Calculated properties

| Crystal | System | Functional | Remark | Result |
|---|---|---|---|---|
| S substituting for Co at the coincidence interface of Si-terminated CoSi2(111) with bcc Ta(110) | one solute per 1.22 nm² of interface, lattice-matched at 5:8 surface cells with a 24.7° twist, mismatch strain of 0.5% and -1.5% taken up by Ta | RPBE | not checked against measurements; an idealized interface, with no sites tried inside the Ta; the solute relaxes over 1 Å off that site | solute binding energy at the most stable site relative to a substitutional site in bulk CoSi2, negative if bound -0.34 eV |
| Mn-on-Co substitutional defect at the Σ9 (221)/[1-10] symmetric tilt GB in CoSi2 (fluorite structure) | on the Co site under the strongest compression, 1 solute/1.27 nm² | DFT-r2SCAN | not checked against measurements; a lower, rearranged form isn't counted | segregation energy relative to a substitutional site in bulk CoSi2 (negative = favorable segregation) -0.19 eV |